Q: What does rev-vdW-DF2 give for CeTe3 (Cmcm)?
A: The density of states within about 0.2 eV of the Fermi level is 1.846 states/eV per atom, the spin polarisation near the Fermi level is 83.79 % and the largest spin moment on one atom is 0.725 μB.